DFT results

PBEsol ΔSCF on r2SCAN+rVV10 geometries run on OH-terminated amorphous SiO2 (4.1 OH nm⁻²), C atom (in C4H11O2Si; bonded to 2 H, C and Si) of the adsorbed product of the step O-Si(nPr)(OMe)2* + H2O → O-Si(nPr)(OH)(OMe)* + MeOH (earlier: Si(nPr)(OMe)3 binds at O-H and loses OMe as MeOH), coverage 0.69 per nm² (remark: not checked against measurements; one small patch, and a learned potential made the glass; the surface is metastable, as it has a lower form; the product may have lower forms) finished: core-level C 1s binding-energy shift (relative to C bonded to 2 H, C and Si in gaseous Si(nPr)(OMe)3) = -0.19 eV
HSE06 on r2SCAN geometries run on Ge (Fd-3m, no. 227), Hf substituting for Ge at the 30° Shockley partial, Burgers vector 1/6⟨112⟩, line along ⟨110⟩, glide plane (111), core structure: glide set, with its core atoms paired along the line, one defect per 16.1 Å of line (remark: the same calculation in r2SCAN missed its lab check in Si; an electronic state is unsure) finished: defect–dislocation binding energy for q = 0, positive for attraction = 1.11 eV